At the r²SCAN level, ScRhGa2 (space group Cmcm) shows a shear modulus of 31.9 GPa, a Young's modulus of 88.3 GPa, a Poisson ratio of 0.38, a density of 7.22 g/cm³, a hydrostatic bulk modulus of 123 GPa and a universal anisotropy index of 5.9. At the r²SCAN level, Sc4Ir3Ga (space group P4/mmm, tetragonal) shows a reflectance (450 nm) of 32 %, a reflectance (550 nm) of 43 %, a reflectance (633 nm) of 57 % and a reflectance (650 nm) of 60 %. At the r²SCAN level, La2Nb2N5 (space group C2/m, monoclinic) shows an elastic constant (C11) of 272 GPa, an elastic constant (C12) of 128 GPa, an elastic constant (C13) of 61.2 GPa, an elastic constant (C22) of 369 GPa, an elastic constant (C23) of 129 GPa and an elastic constant (C33) of 146 GPa. According to r²SCAN, Y2ZnAl2 (space group P4/mbm, tetragonal) has a unscreened plasma energy of free electrons of 2.72 eV, a least unscreened plasma energy over polarisations of 2.54 eV, a lowest plasmon of 13.24 eV, a plasmonic quality −ε1/ε2 at 633 nm of 0.02, a sunlight absorbed by an opaque piece of 43 % and a daylight through a 10 nm film of 23 %.